Computed values

| compound | symmetry | functional | result |
|---|---|---|---|
| Ba2Mn(OH)6 | P2_1/c, no. 14 | HSE06, on the structure from r²SCAN+U | electronic permittivity 2.94 |
| KGaPH | P3m1, no. 156 | r²SCAN+rVV10 | density 2.99 g/cm³; energy above competing phases -41 meV/atom; cohesive energy 2.96 eV/atom |
| Ir2TiAl | I4/mmm, no. 139 | G0W0 from r²SCAN | lifetime of electrons at 2 eV by G0W0 2.9 fs; inelastic mean free path of electrons at 2 eV by G0W0 1.2 nm; inelastic mean free path of electrons at 5 eV by G0W0 1.1 nm; lifetime of holes at 2 eV by G0W0 13.9 fs; inelastic mean free path of holes at 2 eV by G0W0 5.8 nm |
| Al2Te2Se | Cc, no. 9 | r²SCAN+rVV10 | volume 29.9 Å³/atom |
| AuBr2 | P-1, no. 2 | r²SCAN+rVV10 | formation energy -0.15 eV/atom |
| rock-salt magnesium sulfide | - | HSE06 with spin-orbit coupling | density-of-states mass of the n side's electrons 0.76 mₑ; calculated excess of its least direct gap over that gap 1.02 eV |
| silver tetrafluoroaurate | I4/mcm, no. 140 | PBE0, of the electrons alone, at long wavelengths | birefringence 0.096; refractive index 1.658 |
| AcPd2Tl | Pmma | r²SCAN | bulk modulus 73 GPa |
| GdV2O4 | Pnma, no. 62 | r²SCAN | shear modulus 94 GPa; Young's modulus 241 GPa |
| K2P2S6 | Immm, no. 71 | r²SCAN+rVV10 | calculated band gap 1.89 eV |
| Y2ScTe4 | C2/m, no. 12 | r²SCAN | density 5.51 g/cm³; energy above competing phases 17 meV/atom; states at Fermi level 0.35 per eV per atom |
| Sc3Co2Ge3 | Cmcm, no. 63 | r²SCAN | bulk modulus 115 GPa |